First-principles data

Calculations on Bi2Te3 in R-3m (-2.25% biaxial strain in the (0001) plane, other dimensions held) with LDA yield an energy relative to the unstrained structure of 11.34 meV atom⁻¹ and a direction-averaged in-plane stress σ_ip (positive for tension) of -2.573 GPa.
Calculations on Zn2MgO3 in #8 (uniaxial strain ∥ [010]: +1%) with rigid-ion Morse (force field) yield an energy relative to the unstrained structure of 0.333 meV atom⁻¹ and a σ (uniaxial, tension positive) of 0.908 GPa.
With GGA-PBE, we obtain for Y2Cl3 in #12 ((001)-plane biaxial strain: +3.6%, cell clamped out of plane) an energy relative to the unstrained structure of 7.289 meV atom⁻¹ and a direction-averaged in-plane stress σ_ip (positive for tension) of 1.518 GPa.
Calculations on SnSiGe2 in P-4m2 (+1.5% biaxial strain in the (100) plane, other dimensions held) with SevenNet-l3i5 (machine-learned potential) yield an energy relative to the unstrained structure of 4.985 meV atom⁻¹ and a direction-averaged in-plane stress σ_ip (positive for tension) of 2.044 GPa.
Calculations on SiO2 in #5 (+1.5% equibiaxial strain in (001)) with non-SCC DFTB (tight binding) yield an energy relative to the unstrained structure of 2.842 meV atom⁻¹ and a direction-averaged in-plane stress σ_ip (positive for tension) of 1.867 GPa.
Calculations on MgCdSSe in Pmm2 (-1% uniaxial strain along [010]) with GGA-PBEsol yield an energy relative to the unstrained structure of 0.415 meV atom⁻¹ and a σ (uniaxial, tension positive) of -0.476 GPa.
With PET-OMat-S (machine-learned potential), we obtain for V2NbHfO8 in #12 ((100)-plane biaxial strain: +2.4%, cell clamped out of plane) an energy relative to the unstrained structure of 18.08 meV atom⁻¹ and a direction-averaged in-plane stress σ_ip (positive for tension) of 10.12 GPa.
Calculations on chalcopyrite CdSiAs2 in #122 (+3% equibiaxial strain in (001)) with PET-OMat-S+D3(BJ) (machine-learned potential) yield an energy relative to the unstrained structure of 9.411 meV atom⁻¹ and a direction-averaged in-plane stress σ_ip (positive for tension) of 2.007 GPa.
Calculations on a sheet of GeSb2Se4 (-1.5% biaxial strain in its plane) with rev-vdW-DF2 yield an energy relative to the unstrained structure of 3.530 meV atom⁻¹ and an average in-plane stress (tensile positive) of -1.905 N/m.
With GGA-PBE, we obtain for W2ZnMgO8 in #3 (-1% equibiaxial strain in (001)) an energy relative to the unstrained structure of 1.841 meV atom⁻¹ and a direction-averaged in-plane stress σ_ip (positive for tension) of -2.362 GPa.
Calculations on AlCsSeTe in #69 (+3% strain along the [010] axis, no transverse cell relaxation) with optB88-vdW yield an energy relative to the unstrained structure of 2.861 meV atom⁻¹ and a σ (uniaxial, tension positive) of 0.851 GPa.
With GGA-PBEsol, we obtain for Ag7LiO4 in #12 (+1.5% equibiaxial strain in (100)) an energy relative to the unstrained structure of 0.689 meV atom⁻¹ and a direction-averaged in-plane stress σ_ip (positive for tension) of 0.506 GPa.